{"compound": "monoclinic Cu₂LuTe₄Y", "space_group": "#10", "method": "r2SCAN", "mean atomic volume [Å3/atom]": 28}
{"compound": "cubic perovskite AgF₃Zn", "method": "HSE06", "remark": "doubtful: it includes the strain energy of another functional's geometry", "formation energy [eV atom⁻¹]": -1.9}
{"compound": "orthorhombic AlAsGaP", "space_group": "#25", "method": "evGW@r2SCAN", "calculated electronic band gap [eV]": 2.0}
{"compound": "monoclinic As₂Bi₆In₃Sb", "space_group": "#12", "method": "HSE06", "remark": "doubtful: it includes the strain energy of another functional's geometry", "formation energy [eV atom⁻¹]": 0.1}